{"compound": "Ti2Ir2Co2ZnGa", "space_group": "P-4m2", "method": "PBEsol", "D(E) averaged from about 0.4 eV below to about 0.4 eV above EF [states/eV per atom]": 0.471, "spin polarization near the Fermi level [%]": 37.70, "maximum atom-resolved spin moment [μ_B]": 0.568}
{"compound": "ordered Sc2PSe0.5S0.5", "space_group": "C2/c", "method": "r²SCAN+rVV10", "D(E) averaged from about 0.4 eV below to about 0.4 eV above EF [states/eV per atom]": 0.364}